NaLiTaNbO6 (R3), +0.5% uniaxial strain along [1-100] by PBE0@PBE → calculated band gap 5.78 eV